compound, symmetry, method, wavelength of the reflectance dip [nm], reflectivity at the dip wavelength [%]
ThGe2, Cmcm, r²SCAN, 400, 47
NdNi2Bi2, P4/nmm, r²SCAN, 420, 41
Ti3TaC, C2/m, r²SCAN, 400, 45
Heusler LiAg2In, Fm-3m, r²SCAN, 460, 29
tetragonal KRu₄O₈, I4/m, r²SCAN, 520, 17
tetragonal Sc₂IrCu, P4/mmm, r²SCAN, 460, 36
tetragonal CuAuGa₄, P4/mmm, r²SCAN, 570, 64
trigonal MgTi₃S₆, P-3m1, r2SCAN+rVV10, 520, 27
tetragonal La₂Pt₃CuSn₄, P-4m2, r²SCAN, 420, 37
tetragonal Ca₂MgGa₄Al₃, P-4m2, r²SCAN, 680, 52
tetragonal La₅SbSe₄, I4/mmm, r2SCAN+rVV10, 410, 18
monoclinic Sc₆As₂SeS₃, C2/m, r²SCAN, 630, 20
orthorhombic Hf₆MnFe₅, Immm, r²SCAN, 510, 49
orthorhombic Hf₂PdPt₅, Pbam, r²SCAN, 520, 55
Y2MgPt4Si3, P-4m2, r²SCAN, 410, 33
cubic MnFe₇, Im-3m, r²SCAN, 440, 46
trigonal ScZrPd₂Zn₂, P-3m1, r²SCAN, 420, 45
orthorhombic Ag₅Au₆Zn, Cmmm, r²SCAN, 440, 43
tetragonal HfRhCuZn, I-4m2, r²SCAN, 460, 45
hexagonal HfInH, P-6m2, r²SCAN, 510, 42
tetragonal BaAg₆Ge₂, P4/mmm, r²SCAN, 720, 56
tetragonal ZrIrPdZn, I-4m2, r²SCAN, 530, 50
orthorhombic LaSn₂Sb₂, Cmcm, r2SCAN+rVV10, 400, 58
tetragonal Ni₄In₂N, I4/mmm, r²SCAN, 560, 40
rhombohedral In₄GaSn₂, R-3m, r²SCAN, 540, 75
rhombohedral Ac₂RhBr, R-3m, r2SCAN+rVV10, 550, 30
tetragonal Sr₂CuIO₆, I4/m, r²SCAN, 440, 5
Mg3Ag4Al, I4/mmm, r²SCAN, 700, 54
rhombohedral Tl₃InSn₃S₈, R-3m, r2SCAN+rVV10, 510, 26
tetragonal Dy₂Pd₂Pb, P4/mbm, r²SCAN, 540, 49
HfZrSnN, P-6m2, r²SCAN, 630, 51
NaCu4Sb2, R-3m, r²SCAN, 660, 39